DFT results

PBEsol predicts that Sn on the Ga site in monoclinic InGaAl2N4 (Pm) (1 out of 4) has a calculated largest gap near EF of 1.455 eV and a calculated energy separation between the highest filled and lowest empty states of 0.000 eV. PBE gives tetragonal GeSi9 (I-4m2) a calculated largest gap near EF of 0.508 eV and a calculated energy separation between the highest filled and lowest empty states of 0.508 eV. PBE0@PBE predicts that monoclinic Ge5SiN8 (Pm) has a calculated largest gap near EF of 4.761 eV and a calculated energy separation between the highest filled and lowest empty states of 4.761 eV. HSE06@PBE gives trigonal In4TeSe2S (P3m1) a calculated largest gap near EF of 0.862 eV and a calculated energy separation between the highest filled and lowest empty states of 0.862 eV. revTPSS predicts that a neutral S-on-Se antisite (site 4 of 7) in Mo4SSe7 (Pm) (24-atom cell) has a calculated largest gap near EF of 0.825 eV and a calculated energy separation between the highest filled and lowest empty states of 0.825 eV. PBEsol predicts that a neutral Bi monovacancy in tetragonal bismuth oxyselenide (I4/mmm) (25 atoms per supercell) (remark: doubtful: the moment doesn't fit the electron count, so bands are partly filled on this k-mesh) has a calculated largest gap near EF of 1.062 eV and a calculated energy separation between the highest filled and lowest empty states of 0.000 eV. PBEsol predicts that a neutral O monovacancy (4-fold site) in rhombohedral LaBi2FeO6 (R3) (30 atoms per supercell) has a calculated largest gap near EF of 0.362 eV and a calculated energy separation between the highest filled and lowest empty states of 0.000 eV. B3LYP predicts that 2H-tungsten(IV) sulfide has a calculated largest gap near EF of 1.999 eV and a calculated energy separation between the highest filled and lowest empty states of 1.999 eV. When WS2 (P63/mmc) is measured, the band gap is 1.4 eV (bulk, indirect).